Calculated properties

1. bare W(110) versus amorphous SiO2 with 4.1 OH per nm², initial uptake of AlCl3 after the inhibitor (dimethylamino)trimethylsilane (100 Pa; a layer with a one-molecule gap in each cell wherever it stays), precursor at 10 Pa: transition-state theory on rev-vdW-DF2//r2SCAN+rVV10 (no better than guessing on published processes) (remark: this method missed its lab check on sticking probabilities; first steps on ideal surfaces, not a film's selectivity; one patch of a glass that a learned potential made; the reference surface relaxed to a lower form; the slab has a lower form; this approach missed its lab check on selectivity; uptake on SiO2 may be too high; uptake on W(110) may be too high) lg of the substrate-to-substrate uptake rate ratio, W(110) divided by SiO2, T = 150 °C 0.0, lg of the substrate-to-substrate uptake rate ratio, W(110) divided by SiO2, T = 250 °C 0.0